At the LAK with a full core hole on r²SCAN geometries level, an O atom (neighbours Zn at 1.97 Å (which has 4 O), In at 2.07 Å (6 O), In at 2.14 Å (5 O)) in amorphous InGaZnO4 of low density (5.24 g/cm³) (defect-free, quenched sample 3, 1 eV broadening, energy scale calibrated to ZnO's measured peak) (remark: not checked against measurements; a learned potential made the glass) shows a peak cross-section of the O K-edge absorption (1st of 5 peaks) of 0.85 Mb, a peak cross-section of the O K-edge absorption (2nd of 5 peaks) of 0.83 Mb, a peak cross-section of the O K-edge absorption (3rd of 5 peaks) of 0.45 Mb, a peak cross-section of the O K-edge absorption (4th of 5 peaks) of 0.49 Mb and a peak cross-section of the O K-edge absorption (5th of 5 peaks) of 0.38 Mb.